Simulation summary

Within HSE06 on r2SCAN geometries, the 102 O atoms in a-InGaZnO (In:Ga:Zn = 4:1:1) (non-defective cell, melt-quench realization 6) (remark: such values missed their lab check; a learned potential made the glass) is found to have a mean absolute C_Q(¹⁷O) (all sites) of 3.45 MHz, a site-averaged magnitude of the ¹⁷O NMR quadrupolar coupling C_Q (39 sites with 3 metal atoms in the first coordination shell) of 4.80 MHz, a site-averaged magnitude of the ¹⁷O NMR quadrupolar coupling C_Q (60 sites with 4 metal atoms in the first coordination shell) of 2.65 MHz and a site-averaged magnitude of the ¹⁷O NMR quadrupolar coupling C_Q (3 sites with 5 metal atoms in the first coordination shell) of 2.07 MHz.

The 108 O atoms in non-crystalline In-Ga oxide of metal composition In:Ga = 1:5 (non-defective cell, melt-quench realization 3) was studied in HSE06 on r2SCAN geometries (remark: such values missed their lab check; a learned potential made the glass), where its mean absolute C_Q(¹⁷O) (all sites) equals 5.36 MHz, its site-averaged magnitude of the ¹⁷O NMR quadrupolar coupling C_Q (3 sites with 2 metal atoms in the first coordination shell) equals 5.83 MHz, its site-averaged magnitude of the ¹⁷O NMR quadrupolar coupling C_Q (97 sites with 3 metal atoms in the first coordination shell) equals 5.53 MHz and its site-averaged magnitude of the ¹⁷O NMR quadrupolar coupling C_Q (8 sites with 4 metal atoms in the first coordination shell) equals 3.14 MHz.

The 105 O atoms in a-InGaZnO (In:Ga:Zn = 10:1:1) (non-defective cell, melt-quench realization 5) was studied in HSE06 on r2SCAN geometries (remark: such values missed their lab check; a learned potential made the glass), where its mean absolute C_Q(¹⁷O) (all sites) equals 3.50 MHz, its site-averaged magnitude of the ¹⁷O NMR quadrupolar coupling C_Q (40 sites with 3 metal atoms in the first coordination shell) equals 4.75 MHz and its site-averaged magnitude of the ¹⁷O NMR quadrupolar coupling C_Q (64 sites with 4 metal atoms in the first coordination shell) equals 2.74 MHz.